Zn2AcPN4 (space group I-42m), +0.75% biaxial strain in the (100) plane; r²SCAN; low-frequency dielectric constant: 16.5
ordered AlSBr0.5I0.5 (space group Pmm2); r2SCAN+D4; low-frequency dielectric constant: 9.4
Al6InN7 (space group R3m); GGA-PBEsol; low-frequency dielectric constant: 9.3
Rb2Li2TeSe (space group Imma), +1% uniaxial strain along [001]; r²SCAN; low-frequency dielectric constant: 8.5
ZnCsI3 (space group Cmc21), at 3 GPa; r²SCAN; low-frequency dielectric constant: 6.3
ordered Ba0.5Sr0.5AlGaO4 (space group P-3), -0.5% biaxial strain in the (0001) plane; GGA-PBEsol; low-frequency dielectric constant: 18.5
Rb2TeF4Br2 (space group I4/mmm); GGA-PBEsol; low-frequency dielectric constant: 7.5
Mg3CaAs2N6 (space group P1); r²SCAN; low-frequency dielectric constant: 9.3
Ra2SeF2 (space group I4/mmm); GGA-PBEsol; low-frequency dielectric constant: 12.9
GaAl4P2As3 (space group I-4m2), +1.5% uniaxial strain along [110], other dimensions held; GGA-PBEsol; low-frequency dielectric constant: 11.8
Au3Rb2KCs3Br3 (space group Cm), on the lattice of Cs3KRb2Au3Cl3; GGA-PBEsol; low-frequency dielectric constant: 5.7
chalcopyrite CuBSe2 (space group I-42d), -3% uniaxial strain along [110]; r²SCAN; low-frequency dielectric constant: 9.9
CdMgZnSSe2 (space group Cc), -0.75% uniaxial strain along [010]; GGA-PBEsol; low-frequency dielectric constant: 9.0
Ba2AsCl (space group R-3m), on the lattice of Ba2PCl; DFT-LDA (remark: doubtful); low-frequency dielectric constant: 17.7
BiKO2 (space group C2/c), +1% biaxial strain in the (010) plane; GGA-PBEsol; low-frequency dielectric constant: 14.0
BeCd3S2Se2 (space group R3m); r²SCAN; low-frequency dielectric constant: 9.7